Relaxed structures from a DFT study of Ge on Al's site in Al7BN8 (Cm)

They can include metastable forms and reference structures, such as a clean host or a free molecule. Learned potentials proposed many of the starting structures, and made any amorphous part.

A periodic cell (Al41B6GeN48, charge -5), relaxed in DD-RSH-CAM with forces of up to 0.27 eV/Å left:
96
Lattice="9.7657 0 0.0055 4.8829 -9.1373 0.0027 -0.0177 0 -10.5579" pbc="T T T"
Al 4.969 -6.11 -10.546
Al 9.857 -3.027 -10.533
N 3.078 -0.012 -10.497
Al 4.951 -0.014 -10.539
Al 9.72 -0.007 -10.532
N 10.308 -7.585 -9.682
Al 12.179 -7.527 -9.72
Al 2.467 -4.578 -9.7
Al 7.348 -4.561 -9.695
N 5.478 -1.562 -9.661
Al 7.359 -1.581 -9.68
Al 7.386 -7.659 -9.573
N 5.495 -7.636 -9.609
N 5.466 -4.569 -9.649
N 10.349 -4.58 -9.645
Al 2.483 -1.496 -9.582
N 10.368 -1.498 -9.603
Al 9.904 -7.611 -7.856
N 12.533 -7.27 -7.911
Al 4.898 -4.654 -7.869
N 2.991 -4.617 -7.875
N 7.865 -4.514 -7.866
Al 9.772 -4.507 -7.86
N 7.842 -1.752 -7.855
Al 5.016 -1.537 -7.855
Ge 4.761 -7.883 -7.849
N 7.988 -7.764 -7.756
N 3.122 -1.419 -7.766
Al 9.77 -1.429 -7.819
B 12.131 -6.023 -7.101
N 5.658 -3.114 -7.05
B 7.316 -3.08 -7.082
Al 12.393 -9.094 -7.042
N 5.468 -6.233 -7.021
Al 7.352 -6.14 -6.957
N 10.478 -6.02 -7.03
Al 2.478 -3.037 -6.952
N 10.392 -3.004 -6.984
N 5.62 -0.008 -7.008
N 1.09 -0.095 -6.903
B 2.592 -0.054 -6.909
N 12.688 -6.071 -5.638
N 7.836 -3.069 -5.625
Al 9.896 -6.077 -5.251
Al 5.038 -3.069 -5.264
N 3.124 -0.015 -5.337
Al 5.01 -0.008 -5.259
Al 4.797 -6.12 -5.213
N 8.007 -6.065 -5.226
N 3.148 -3.087 -5.229
Al 9.712 -3.052 -5.213
Al 0.168 -0.018 -5.248
N 8.04 -0.001 -5.224
N 5.547 -7.628 -4.351
N 5.541 -4.596 -4.387
N 10.422 -4.565 -4.361
N 5.549 -1.531 -4.352
Al 7.42 -7.583 -4.336
N 10.42 -7.62 -4.35
Al 12.339 -7.519 -4.298
Al 2.567 -4.679 -4.297
Al 7.449 -4.469 -4.287
Al 2.537 -1.578 -4.337
Al 7.468 -1.628 -4.294
N 10.427 -1.54 -4.334
Al 4.854 -7.6 -2.599
Al 9.872 -7.593 -2.567
Al 4.894 -4.639 -2.626
Al 9.773 -4.511 -2.609
Al 4.991 -1.561 -2.574
Al 9.744 -1.55 -2.582
N 7.944 -7.552 -2.488
N 3.06 -1.6 -2.493
N 12.724 -7.873 -2.386
N 7.883 -4.926 -2.404
N 3.005 -4.225 -2.416
N 7.855 -1.263 -2.378
Al 12.322 -6.044 -1.897
Al 7.443 -3.094 -1.897
N 5.712 -6.153 -1.699
B 7.34 -6.172 -1.689
N 10.44 -6.048 -1.742
N 5.56 -3.102 -1.746
B 2.464 -2.978 -1.693
N 10.6 -2.999 -1.688
N 0.62 -0.001 -1.709
Al 2.462 -0.007 -1.685
N 5.649 -0.01 -1.705
B 7.33 0 -1.669
N 7.867 -6.146 -0.069
N 12.884 -6.06 -0.058
N 2.998 -2.997 -0.076
N 12.727 -9.126 -0.034
Al 9.757 -6.072 -0.039
Al 4.895 -3.066 -0.034
N 8.002 -3.07 -0.042
